an O vacancy near the interface of HfO2 on Ga-terminated GaAs(001), 0.4 Å into the amorphous HfO2 from interface 2, the lower cation-terminated (001) face of GaAs against HfO2, at a site bonded to 2 Ga + 1 Hf by HSE (remark: one site in one model; this method missed its lab check) → effective U for charge state 0 2.00 eV, effective U for charge state -1 -0.17 eV
N on O's site near the interface of amorphous HfO2 on amorphous SiO2, 1.3 Å into the amorphous HfO2 from interface 1, at a site bonded to 3 Hf by HSE (remark: one site in one model; a nearby site is lower; a lower state of another sort isn't counted; includes a wider rearrangement of the stack; not converged with the cell's size; an unsure charge correction; this method missed its lab check) → effective U for charge state +4 -0.26 eV, effective U for charge state +3 -0.44 eV
a P vacancy near the interface of pseudomorphic In0.5Ga0.5P on GaAs(001), 3.5 Å into the In0.5Ga0.5P from interface 1, at a site bonded to 2 Ga + 2 In by r²SCAN (remark: one site in one model; includes a wider rearrangement of the stack; not converged with the cell's size; the same calculation in HSE06 missed its lab check) → effective U for charge state -2 0.01 eV
an O vacancy near the interface of Al2O3 on As-terminated GaAs(001), 2.2 Å into the amorphous Al2O3 from interface 1, the upper As-terminated (001) face of GaAs against Al2O3, at a site bonded to 4 Al by r²SCAN (remark: one site in one model; a nearby site is lower; a lower state of another sort isn't counted; includes a wider rearrangement of the stack; not converged with the cell's size; a lower structure may be missing; the same calculation in HSE06 missed its lab check) → effective U for charge state +1 0.04 eV
interface-adjacent O interstitial in the Al$_2$O$_3$/Al$_{0.25}$Ga$_{0.75}$N(0001) heterostructure, 0.9 Å into the amorphous Al2O3 from interface 1, the Ga face, (0001), of Al0.25Ga0.75N against Al2O3, bonded to 3 Al at charge +1, bonded to 3 Al at charge -2 by HSE (remark: one site in one model; the defect moves or rebonds away from this site; this method missed its lab check) → effective U for charge state -1 -0.57 eV
near-interface oxygen interstitial in a-HfO$_2$/ML-MoS$_2$, 0.1 Å into the monolayer MoS2 from interface 2, bonded to 3 Hf at charge +2, bonded to 3 Hf at charge -2 by r²SCAN+rVV10 (remark: one site in one model; includes a wider rearrangement of the stack; the defect moves or rebonds away from this site; its depth differs with its charge; the same calculation in HSE06 missed its lab check) → effective U for charge state -1 -1.48 eV
oxygen interstitial defect in amorphous In-Ga-Zn oxide of metal composition In:Ga:Zn = 2:1:2, at a site where it rests at charge 0 as a peroxide ion, with O bonded to Zn at 2.10 Å, In at 2.20 Å, In at 2.23 Å, and O bonded to In at 2.30 Å, In at 2.41 Å, In at 2.44 Å by DD-PBE0 (remark: a learned potential made the glass; not checked against measurements, and a related check on crystals missed; a single hole may be bound too weakly; one site in one model) → defect correlation energy U_eff -1.23 eV
Mo-on-Si substitution near the interface between an amorphous SiO$_2$ overlayer and a MoS$_2$ monolayer, distance to interface 2 = 3.1 Å, in a-SiO$_2$, O coordination number 4 by TASK (remark: one site in one model; includes a wider rearrangement of the stack; the defect moves or rebonds away from this site; not converged with the cell's size; the same calculation in HSE06 missed its lab check) → effective U for charge state 0 2.36 eV
interstitial hydrogen near the interface between HfO$_2$ and Ge(001), 0.5 Å into the Ge from interface 2, the lower (001) face of Ge against HfO2, bonded to 1 O at charge +1, bonded to 1 O at charge -1 by r²SCAN (remark: one site in one model; the H stays a proton, with its electrons on the stack's own atoms; its depth differs with its charge; the same calculation in HSE06 missed its lab check) → effective U for charge state 0 -4.50 eV
interstitial-type Cl defect near the boundary of a SiO$_2$ layer on Si$_3$N$_4$, depth of 2.5 Å in amorphous SiO$_2$ from interface 2, 1 N neighbor(s) in charge state +1, 1 Si neighbor(s) in charge state -1 by HSE (remark: one site in one model; its depth differs with its charge; this method missed its lab check) → effective U for charge state 0 0.85 eV
vacant Si site near the boundary between HfO$_2$ and a Si(001) substrate, site coordinated to 4 Si in the Si layer, 1.7 Å below its upper (001) interface with HfO$_2$ (interface 1) by TASK (remark: one site in one model; the defect moves or rebonds away from this site; includes a wider rearrangement of the stack; the carrier is trapped on other atoms nearby; not converged with the cell's size; the same calculation in HSE06 missed its lab check) → effective U for charge state -1 -0.77 eV
near-interface hydrogen interstitial in Al$_2$O$_3$/4H-SiC(0001), 2.5 Å into the 4H-SiC from interface 2, the C face, (000-1), of 4H-SiC against Al2O3, bonded to 1 C + 1 Si at charge +1, bonded to 1 C at charge -1 by HSE (remark: one site in one model; this method missed its lab check) → effective U for charge state 0 -0.19 eV
near-interface carbon interstitial in SiO$_2$/4H-SiC(1$\bar{1}$00), 1.1 Å past interface 1 into the amorphous SiO$_2$, for q = +2 bound to 1 C + 1 O, for q = -2 bound to 1 O + 2 Si by r²SCAN (remark: one site in one model; includes a wider rearrangement of the stack; its rebonding leaves an atom further out short of a bond; the defect moves or rebonds away from this site; its depth differs with its charge; the same calculation in HSE06 missed its lab check) → effective U for charge state +1 0.70 eV, effective U for charge state 0 0.77 eV
V_O near the a-La$_2$O$_3$/a-SiO$_2$ interface, distance to interface 1 = 3.1 Å, in a-La$_2$O$_3$, La coordination number 4 by TASK (remark: one site in one model; a lower structure may be missing; the same calculation in HSE06 missed its lab check) → effective U for charge state +1 0.31 eV
an In vacancy near the interface of HfO2 on In-terminated InAs(001), 6.7 Å into the InAs from interface 2, the lower cation-terminated (001) face of InAs against HfO2, at a site bonded to 4 As by HISS (remark: one site in one model; the defect moves or rebonds away from this site; the same calculation in HSE06 missed its lab check) → effective U for charge state +2 -0.76 eV, effective U for charge state +1 1.08 eV
oxygen interstitial (O_i) in amorphous In-Zn oxide with In:Zn = 1:3, at a site where it rests at charge 0 as a peroxide ion, with O bonded to Zn at 2.01 Å, Zn at 2.09 Å, In at 2.21 Å, and O bonded to Zn at 1.97 Å, In at 2.15 Å by r²SCAN (remark: a learned potential made the glass; not checked against measurements, and a related check on crystals missed; a single hole may be bound too weakly; one site in one model) → defect correlation energy U_eff -0.42 eV
vacant oxygen site near the boundary between (001)-oriented SnO and its amorphous Al$_2$O$_3$ overlayer, d = 2.8 Å from interface 2 into SnO, NN: 4 Sn by TASK (remark: one site in one model; not converged with the cell's size; the same calculation in HSE06 missed its lab check) → effective U for charge state +1 0.07 eV
interstitial H near the interface of amorphous Al2O3 on amorphous SiO2, 4.7 Å into the amorphous SiO2 from interface 1, bonded to 1 O at charge +1, bonded to 1 Si at charge -1 by HSE (remark: one site in one model; includes a wider rearrangement of the stack; the H stays a proton, with its electrons on the stack's own atoms; not converged with the cell's size; this method missed its lab check) → effective U for charge state 0 -1.14 eV
interstitial O near the interface of amorphous Al2O3 on monolayer MoS2, 2.1 Å into the amorphous Al2O3 from interface 1, bonded to 1 Al + 1 O at charge +2, bonded to 2 Al + 1 H at charge -2 by r²SCAN+rVV10 (remark: one site in one model; includes a wider rearrangement of the stack; not converged with the cell's size; an unsure charge correction; its depth differs with its charge; the same calculation in HSE06 missed its lab check) → effective U for charge state +1 -1.14 eV
O_i near the SiO$_2$/Al$_{0.25}$Ga$_{0.75}$N interface, both polar faces of Al$_{0.25}$Ga$_{0.75}$N, 0.5 Å into the amorphous SiO2 from interface 2, the N face, (000-1), of Al0.25Ga0.75N against SiO2, bonded to 1 Ga + 1 Si at charge +2, bonded to 1 Ga + 1 Si at charge -2 by HISS (remark: one site in one model; includes a wider rearrangement of the stack; the defect moves or rebonds away from this site; an unsure charge correction; its depth differs with its charge; the same calculation in HSE06 missed its lab check) → effective U for charge state -1 -2.50 eV
an In vacancy near the interface of Al2O3 on In0.5Ga0.5As(110), 7.0 Å into the In0.5Ga0.5As from interface 2, the lower (110) face of In0.5Ga0.5As against Al2O3, at a site bonded to 4 As by HSE (remark: one site in one model; this method missed its lab check) → effective U for charge state -1 0.14 eV, effective U for charge state -2 0.13 eV
interface-adjacent O interstitial in the Al$_2$SiO$_5$/GaN(0001) heterostructure, 1.3 Å into a-Al$_2$SiO$_5$, interface 2 = N-face (000$\bar{1}$) GaN in contact with Al$_2$SiO$_5$, 2 Al + 1 Si bonding in the +2 charge state, 3 Al bonding in the -2 charge state by HISS (remark: one site in one model; includes a wider rearrangement of the stack; the defect moves or rebonds away from this site; its depth differs with its charge; the same calculation in HSE06 missed its lab check) → effective U for charge state -1 -2.27 eV
H_i near the m-ZrO$_2$(001)/a-SiO$_2$ interface, depth of 1.5 Å in amorphous SiO$_2$ from interface 1, 1 O neighbor(s) in charge state +1, 1 Si neighbor(s) in charge state -1 by HISS (remark: one site in one model; includes a wider rearrangement of the stack; the H stays a proton, with its electrons on the stack's own atoms; not converged with the cell's size; its depth differs with its charge; the same calculation in HSE06 missed its lab check) → effective U for charge state 0 -2.04 eV
substitutional Ga on an Hf site near the amorphous HfO$_2$/amorphous InGaZn$_4$O$_7$ interface, distance to interface 2 = 0.4 Å, in a-HfO$_2$, O coordination number 7 by TASK (remark: one site in one model; involves a charge at which the stack's own anions bond to each other; the same calculation in HSE06 missed its lab check) → effective U for charge state 0 -0.86 eV